First-principles data

trigonal ordered CdS₀.₁₂₅Se₀.₈₇₅ in P3m1, neutral vacancy on the cadmium sublattice (site 8 of 8), 48-atom host supercell, chemical potentials taken from the elemental phases / vdW-DF3-opt1 (remark: doubtful: it includes the strain energy of another functional's geometry) / formation energy 3.83 eV
LaNi2BiAs in P4/nmm / r2SCAN (remark: doubtful) / density of states within about 0.2 eV of the Fermi level 0.446 states/eV per atom